Computed values

formula & case & theory & remark & Ea,rev (from separately adsorbed products) [eV] \\
\hline
formation of 2 H* from surface-bound H₂ on the (110) facet of Mo with CO already adsorbed at an areal density of 12.5 nm⁻² & surface cell area 1.12 nm² & rev-vdW-DF2 & this method missed its lab check on clean surfaces' barriers; getting through the layer probably has a higher barrier & 1.74 \\